DFT results

HSE06 predicts that interstitial H defect near the interface between SiO2 and Si(001) under a 1.5% tensile biaxial strain (1.2 Å into the amorphous SiO2 from interface 1, bonded to 1 Si at charge +1, bonded to 1 H at charge -1) (remark: one site in one model; includes a wider rearrangement of the stack; its rebonding leaves an atom further out short of a bond; the defect moves or rebonds away from this site; the H stays a proton, with its electrons on the stack's own atoms; not converged with the cell's size; its depth differs with its charge; this method missed its lab check) has an effective correlation energy U for defect charge q = 0 of -0.50 eV. LAK on r2SCAN geometries gives an O atom (bonded to 3 In and 1 Zn; 3.57 Å from the defect) at interstitial H (charge +1; as a hydroxyl; nearest metals In at 2.6 Å, In at 2.6 Å, In at 2.6 Å, In at 2.8 Å and In at 3.4 Å) in amorphous In-Zn oxide (In:Zn = 5:1) (remark: such values missed their lab check; a learned potential made the glass; the sign means little, as η is near 1) a nuclear quadrupole coupling constant C_Q of ¹⁷O of -2.37 MHz. ωB97M-V/SMD//B3LYP-D4 gives the first intermediate in the aqueous cleavage of the Nb-N bond of NbO(OH)2-NHNbO(OH)2 (a cluster model of the oxidised surface of a nitride of Nb) by HF (3 further explicit waters, etchant at 1 mol/L, a path on which the metal first binds the new group; at this point: with the bond whole and a new group other than water on the metal) a Nb-N WBO (bond to leaving group) of 0.37, an intrinsic atomic orbital partial charge on the central niobium atom of 1.80 e, a leaving N atom charge (IAO) of -0.95 e and a Wiberg bond index (WBI) for the new Nb-F bond of 0.11. RPBE//rev-vdW-DF2 gives MoO2Br2 adsorbed on NH-precovered Mo(321) with 12.6 NH per nm² (1.11 nm² cell) (remark: the same calculation in rev-vdW-DF2 missed its lab check on clean surfaces; it may split as it lands; a ligand has nearly left the adsorbed molecule) an adsorption energy ΔE_ads (exothermic negative) of -1.91 eV.